Computed values

Within r2SCAN, NbIr$_{2}$Cu [I4/mmm] is found to have a density of states within about 0.2 eV of the Fermi level of 0.528 states/eV per atom, a mean Fermi velocity of 5.381 10⁵ m/s, a Drude plasma energy (mean over directions) of 5.687 eV, a Drude plasma energy (in the basal plane) of 4.964 eV, a Drude plasma energy (along c) of 6.910 eV and a resistivity times mean free path, ρλ (mean over directions) of 9.560 10⁻¹⁶ Ω m².
SrPtO$_{3}$ [Imma] (biaxially strained by +2% in the (100) plane) was studied in MACE-MPA-0 (machine-learned potential), where its energy relative to the unstrained cell equals 7.795 meV/atom and its mean in-plane stress, positive in tension equals 4.694 GPa.
Within r2SCAN, AlPO$_{3}$Se [P1] is found to have a formation energy of -2.18 eV/atom.
Within WC, AgNaSn2Cl6 [R3] is found to have a formation energy of -1.26 eV/atom.
CrPdNi$_{4}$ [F$\bar{4}$3m] (in the WPdNi$_{4}$ lattice) was studied in MS-PBEl, where its net magnetic moment equals 0.95 μB/atom.
RuCo$_{2}$Si$_{3}$ [P4/mmm] was studied in LDA, where its density of states within about 0.2 eV of the Fermi level equals 0.488 states/eV per atom.
alpha-CO [P213] (at 1 GPa) was studied in r²SCAN+D3(BJ), where its volume equals 17.6 Å³/atom.
LiLuPdSn [F-43m] (on the lattice of LiLuNiSn) was studied in PBEsol (remark: without LO-TO splitting), where its highest zone-center phonon frequency equals 394 cm-1.